Simulation summary

Formula; Symmetry; System; Theory; Remark; Result
cubic HfN (hafnium nitride); Fm-3m; K diffusing by the vacancy mechanism, Hf-site substitutional–vacancy pair, vacancy also on the Hf site; r2SCAN meta-GGA; this method missed its lab check; E_a for diffusion at constant c_v 4.44 eV
HfO2(-111) (monoclinic, fluorinated, F coverage 18.3 nm⁻²); -; "surface Hf atom (bonded to 5 F and 3 O; 2.1 Å below the adsorbate-free surface's top heavy atom; one of 2 alike) beside intact adsorbed TiCl4, surface coverage 0.76 nm⁻²"; PBEsol ΔSCF on r2SCAN+rVV10 geometries; "its lab check passed, but had no case like this; the surface is metastable, as it has a lower form; partly dissociated, with a bond stretched by over 18%; its calibration, in a metal, may not carry over; a bond of the surface opens; less sure for a transition metal in a compound"; Hf 4f7/2 core-level binding energy (CLBE, from the surface's pre-adsorption vacuum level, aligned to one measured peak) 23.73 eV
orthorhombic MoN (molybdenum mononitride); Pnma; bound F–vacancy pair, with the vacancy on the Mo site,; r2SCAN meta-GGA; not checked against measurements; "log10 of the vacancy-to-host-atom ratio at which half of the fluorine is trapped at 100 °C -27.9; log10 of the vacancy-to-host-atom ratio at which half of the fluorine is trapped at 400 °C -15.7; log10 of the vacancy-to-host-atom ratio at which half of the fluorine is trapped at 800 °C -10.1"
TiCl4(g) + 8 SiH2I2(g) → TiSi2(s) + 4 SiI4(g) + 2 SiCl2(g) + 8 H2(g); -; -; ωB97M-V with measured sublimation enthalpies and rev-vdW-DF2's formation energy of the solid; this method missed its lab check; enthalpy change of the reaction at 298 K 1.62 eV
the aqueous cleavage of the Si-H bond of Si(CH3)3-H (a cluster model of hydrogen-rich SiC or SiCO) by water; -; 3 further explicit waters, in pure water, direct path with no adduct; LC-ωPBE-D3(BJ)/SMD//B3LYP-D4; this method missed its lab check; "free energy of the pre-reaction complex with respect to the isolated reactants at 25 °C 20.0 kJ/mol; G(TS1) − G(separated reactants) for Si-O formation and Si-H cleavage at 25 °C 157.8 kJ/mol; relative Gibbs energy ΔG of the intermediate (bond cleaved, incoming group bound to the central atom, 25 °C, separated reactants as zero) 145.8 kJ/mol; TS2 free energy referenced to the free reactants (H-transfer step, T = 25 °C) 163.2 kJ/mol; relative free energy of the product complex (PC) at 25 °C, with the sum of the isolated reactants set to zero -57.2 kJ/mol"
transition state of the gas-phase protolysis SiH(N(CH3)2)3 + HBr → SiBr(N(CH3)2)3 + H2; -; singlet-state reaction; ωB97X-D3(BJ); -; "magnitude of the imaginary wavenumber 435 1/cm; additional inter-reactant Si–H bond distance 2.04 Å; Mayer bond order of the additional Si–H bond between the two reactants 0.17; overall charge on the first reactant's atoms by Hirshfeld (stockholder) partitioning 0.41 e"
4H-silicon carbide; -; complex of Si on the C site and a vanadium atom occupying a Si lattice site, 4H polytype, charge +3, Cs symmetry, local vibrational mode: the 3rd highest of 4, mostly of atoms other than the defect's Si, in a phonon gap; RPBE at r2SCAN's lattice; its lab check passed, but had no case like this; harmonic vibrational wavenumber 684 1/cm
bare β-Si3N4 (0001) surface; -; "surface N atom (bonded to 2 Si, and to Si of the adsorbate; 0.2 Å below the adsorbate-free surface's top heavy atom) beside reacted SiH2(NEt2)2 (split into C8H21N2Si (on N and Si) and H (on Si)), surface coverage 0.67 nm⁻²"; r2SCAN on r2SCAN+rVV10 geometries; "the surface is metastable, as it has a lower form; other products may be lower"; "ground-state Bader charge of N -2.31 e; Bader charge on N in the core-hole state, including the charge of the hole -1.73 e"
gaseous IrCp(CO)(thf)⁻; -; doublet, in loosely held pieces, anion of: carbonyl(cyclopentadienyl)(tetrahydrofuran)iridium; ωB97X-D3(BJ); -; d_min(Ir–C) 1.799 Å
first transition state for cleavage of the Si-N bond in the silicon nitride cluster model Si(OH)3-NHSi(NH2)3 by aqueous HF2⁻; -; "3 further explicit waters, etchant at 1 mol/L, associative path; at this point: Si-F forms"; ωB97M-V/SMD//B3LYP-D4; -; "Wiberg bond index (WBI) for the Si-N bond to the departing group 0.55; charge of the central Si in Knizia's intrinsic atomic orbital scheme 1.89 e; IAO atomic charge on the departing N atom -0.99 e; Wiberg bond order of the Si–F bond being formed 0.18"
(101) surface of α-cristobalite SiO2 with a single-silanol density of 4.9 nm⁻²; -; "C atom (in C13H17HfO4; bonded to H, O and 2 C) of the adsorbed product of the step O-Hf(MeCp)2(OMe)* + O3 → O-Hf(MeCp)(OMe)(MeCpO3)* (earlier: Hf(MeCp)2Me(OMe) binds at O-H and loses Me as CH4), surface coverage 0.61 nm⁻²"; PBEsol ΔSCF on r2SCAN+rVV10 geometries; "not checked against measurements; the product may have lower forms"; core-level C 1s binding-energy shift (relative to C bonded to H, 2 C and Hf in gaseous Hf(MeCp)2Me(OMe), a mean over 4 such atoms) 1.94 eV
Pd vacancy on the Si-terminated (100) surface of MnP-type PdSi; -; unreconstructed surface; RPBE; "the same calculation in r2SCAN missed its lab check on pure metals' adatoms; its lowest form is Si vacancy plus Si on Pd's site; another, rearranged cut of this plane is lower; this ideal face wouldn't be stable in equilibrium"; "activation energy for migration along [010] 1.13 eV; TS energy along [010] relative to the unreconstructed defect 0.71 eV; activation energy for migration across [010] 1.21 eV; migration energy barrier E_m across [010] with respect to the path's lowest metastable configuration 0.95 eV; transition-state energy relative to the unreconstructed defect for migration perpendicular to [010] 0.78 eV"
oxygen vacancy near the HfO2/GaN(0001) interface; -; 3.9 Å deep in a-HfO2 on N-face GaN (000-1), interface 2, 4 Hf neighbours; HSE06 hybrid DFT; "one site in one model; one charge is only metastable; the defect moves or rebonds away from this site; a lower structure may be missing; this method missed its lab check"; "(+2/0) charge transition level above the VBM of amorphous HfO2 4.37 eV; E_C − E_t (+2/0, a-HfO2) 1.18 eV"
Si3H8* + F* ⟶ SiH3SiH2SiH2* + HF* over the Si-terminated tetragonal-phase WSi2(112) slab precovered with 14.5 F atoms per nm²; -; slab area 1.24 × 10⁻¹⁴ cm² per cell; rev-vdW-DF2; "the layer has a lower arrangement that the search missed; the surface itself rearranges; the layer rearranges into a lower form than its reference; may include a further rebuilding of the surface"; "Si–H distance in the transition state, breaking bond 1.86 Å; H-F bond length in the transition state (forming bond) 1.24 Å; modulus of the imaginary harmonic frequency of the transition structure on a rigid slab 956 1/cm; total net Bader charge of the adsorbed species in the TS geometry -0.16 e; ZPVE correction to the forward barrier height -0.08 eV"
trigonal Nb2N (diniobium nitride); P-31m; La diffusing by the vacancy mechanism, Nb-site substitutional–vacancy pair, vacancy also on the Nb site; PBEsol on r2SCAN geometries; not checked against measurements; binding energy of the solute–vacancy pair (positive values mean binding) 1.18 eV
monoclinic ZrO2; P21/c; Nb on Zr's site next to Sr on Zr's site, charge 0, spin 1/2, about C1 symmetry, nucleus: O with 2 Zr at 2.04 to 2.10 Å, 1 O at 2.09 Å and 1 Sr at 2.38 Å, with the most spin; r2SCAN on HSE06 geometries; "this charge is never the stable one; in a test radical the isotropic part was over 25% off the all-electron value"; "¹⁷O hyperfine coupling (A_xx + A_yy + A_zz)/3 -82.3 MHz; A_dip(¹⁷O) (A∥ = A_iso + 2A_dip) -83.4 MHz"
amorphous oxide of In and Ga in the atomic ratio 1:1; -; In atom (bonded to 6 O at 2.06 to 2.40 Å), quenched sample no. 8, free of defects; LAK on r2SCAN geometries; "such values missed their lab check, which had only other elements; a learned potential made the glass"; nuclear quadrupole interaction constant C_Q(¹¹⁵In) -218 MHz
amorphous InGaZnO_x (In/Ga/Zn molar ratio 2/3/1); -; Ga atom (bonded to 4 O at 1.80 to 1.93 Å), quenched sample no. 6, free of defects; r2SCAN with semicore states; "such values missed their lab check; a learned potential made the glass"; ⁷¹Ga C_Q 31.3 MHz
bare AlN (10-10) substrate; -; "surface Al atom (bonded to 3 N, and to W of the adsorbate; 0.1 Å above the adsorbate-free surface's top heavy atom) beside reacted W(CO)6 (split into C6O5W (on Al and N) and O (on Al)), surface coverage 1.08 nm⁻²"; r2SCAN ΔSCF on r2SCAN+rVV10 geometries; "its lab check passed, but had no case like this; other products may be lower"; "Al 2p3/2 chemical shift referenced to the substrate's own Al 2p3/2 line 1.13 eV; initial-state component of the Al 2p3/2 binding energy shift with respect to the substrate line 1.39 eV; Al 2p3/2 core-level shift from the substrate line (final-state part only) -0.26 eV"
ZrB2; P6/mmm; dissolved Sn, rich limits set by the pure elements or spontaneous vacancies, ignoring other compounds; r2SCAN meta-GGA; "this method missed its lab check; may not be converged with the cell's size; this route is in doubt"; "equilibrium activation energy for diffusion by the Zr vacancy mechanism, relative to its most stable site (Zr-rich limit) 11.17 eV; B-rich equilibrium activation enthalpy of diffusion via V_Zr, with its most stable site as the zero of energy 6.58 eV"
triclinic Ge4SeS3; P-1; F atom occupying a S lattice site, atomically ordered alloy, substitution at the 2i Wyckoff site, 3 neighbouring Ge atoms, average site–Ge distance 2.44 Å; HSE06 hybrid DFT; this method missed its lab check; "upper limit of the stable charge-state range 1 e; minimum stable charge state -1 e"
2H-molybdenum disulfide; -; N–vacancy defect pair (N_S–Va_S), 2H polytype, at the measured lattice, charge -1, C3v symmetry, atom: the defect's N, with 3 Mo as neighbours; r2SCAN meta-GGA; -; "largest wavenumber from the one-atom partial Hessian (rest of the lattice frozen) 639 1/cm; middle principal Einstein frequency of the atom with the rest of the lattice held fixed 633 1/cm; single-atom vibrational frequency in the softest direction with all other atoms frozen 407 1/cm"
hexagonal La2O3; P-3m1; Si on La's site, net spin 1 μB at charge 0 and 0 μB at charge -1, in a metastable form at charge 0; HISS; "one charge is never the lowest (negative U); the host also self-traps holes; such barriers missed their lab check, and real ones can be far lower"; "classical activation energy for hole capture at charge -1, from the CC diagram 1.55 eV; hole capture barrier from Marcus theory (initial charge state -1) 1.37 eV"
Ti(CH3)2Cp2 adsorbed on Si/Ti-terminated Ti5Si3(0001); -; -; optB88-vdW//rev-vdW-DF2; "the same calculation in rev-vdW-DF2 missed its lab check on binding energies; the program warned about an electronic state"; "ΔG of adsorption at 200 °C and a pressure of 10 Pa, harmonic adsorbate model -0.46 eV; ΔG of adsorption at 300 °C and a pressure of 10 Pa, harmonic adsorbate model -0.17 eV; ΔG of adsorption at 400 °C and a pressure of 10 Pa, harmonic adsorbate model 0.11 eV"
Si3H8(ads) → SiH3SiH2SiH2(ads) + H(ads) on Si-terminated NbSi2(10-12), CH3O-precovered at 7.8 nm⁻²; -; slab area 1.53 × 10⁻¹⁴ cm² per cell; optB88-vdW//rev-vdW-DF2; "not checked against measurements; the surface itself rearranges; an adsorbed state may be short-lived; it may split as it lands; the layer rearranges into a higher form than its reference, and a lower one may exist"; reaction energy for separately adsorbed reactants and products 0.55 eV
the reaction Cu(acac)2* → Cu(acac)* + acac* on Al/Cu-terminated θ-CuAl2(101); -; acac: acetylacetonate; rev-vdW-DF2; this method puts whole depositions too far uphill; reaction energy for separately adsorbed reactants and products -0.45 eV
reaction Ru(chd)(CO)3* → Ru(chd)(CO)2* + CO* on Ru(0001) precovered with 3.8 CO per nm²; -; 1.59 nm² cell, chd: 1,3-cyclohexadiene; harmonic transition-state theory on r2SCAN+rVV10//rev-vdW-DF2; "the same calculation in rev-vdW-DF2 missed its lab check on clean surfaces' barriers; may be too fast, as any rise to the separated fragments isn't counted"; "log10 of the forward rate constant in s⁻¹ at 200 °C 12.1; log10 of the forward rate constant in s⁻¹ at 300 °C 12.4; log10 of the forward rate constant in s⁻¹ at 400 °C 12.6; log10 of the reactive sticking coefficient at 300 °C, neglecting site blocking by the layer 0.0"
Ge(111) with a monolayer of H (one on each outermost Ge atom); -; "etch step (*Ge)2GeH2 → the surface without it + GeH2(g) (GeH2 leaving; once the site has reacted with 1 H2), simulation box with 1.25 nm² in-plane area"; HSE06-D3(BJ)//r2SCAN+rVV10; "includes the relief of any strain from the step before; its k-points omit Γ, so the gap may be too wide"; "calculated electronic gap of the thin product slab (surface states included, no gas-phase products present) 0.59 eV; slab HOMO energy vs. vacuum after reaction, with any gas-phase product removed -4.89 eV; E_LUMO of the reacted slab (E_vac = 0, any gas product removed) -4.30 eV"
adsorbed Pt5 cluster on the basal plane of monolayer 1T-PtSe2; -; putative global minimum, unreacted with the surface; r2SCAN+rVV10; "this method missed its lab check; rests on an intact structure that is metastable against reacting with the surface"; "island binding energy per atom with respect to well-separated adatoms (> 0 if bound) 1.08 eV; energy cost of splitting off one atom as an isolated adatom 1.52 eV; ΔE per atom relative to bulk metal 1.91 eV; E_bind per atom, free-atom reference (positive = stable) 4.20 eV; splitting energy into 3-atom + 2-atom adsorbed clusters 2.66 eV"
clean (001) surface of anatase TiO2 with 3.1 O nm⁻² exchanged for Br at a ratio of 2 Br per O; -; removal of one surface atom as TiBr4(g), periodic surface cell, 1.28 nm² in area; r2SCAN+rVV10; "not checked against measurements; a rebuilt layer, which a real surface needn't reach; an upper bound; the starting surface has a lower form"; energy cost of removal at the easiest site found, with any ligands abstracted from the surface 3.53 eV
Si–O bond cleavage by aqueous H2F3⁻ at Si(OH)2-O in the Si(OH)2O(SiH2O)2 ring (a cluster model of strained SiO2); -; 3 added explicit waters, c(etchant) = 1 mol/L, along the associative path; ωB97M-V/SMD//B3LYP-D4; this method missed its lab check; "gas-phase electronic contribution to ΔG‡ at 25 °C -66.5 kJ/mol; contribution of implicit solvation to the free energy of activation at 25 °C 50.4 kJ/mol; zero-point energy contribution to the Gibbs free energy of activation at 25 °C 9.7 kJ/mol; thermal correction to ΔH‡ at 25 °C (ZPE not included) -3.2 kJ/mol; entropic contribution (−TΔS‡) to the Gibbs free energy of activation at 25 °C 62.3 kJ/mol"
bare Cu2O(111); -; "surface O atom (bonded to 3 Cu, and to Si of the adsorbate; 0.1 Å above the adsorbate-free surface's top heavy atom) beside reacted SiH2I2 (split into H2ISi (on Cu and O) and I (on Cu)), coverage 0.81 per nm²"; PBEsol ΔSCF on r2SCAN+rVV10 geometries; "its lab check passed, but had no case like this; another termination may be more stable; the surface is metastable, as it has a lower form; includes a rearrangement of the slab; other products may be lower"; "O 1s core-level binding energy (CLBE, from the surface's pre-adsorption vacuum level, aligned to one measured peak) 537.24 eV; O 1s chemical shift referenced to the substrate's own O 1s line 1.23 eV"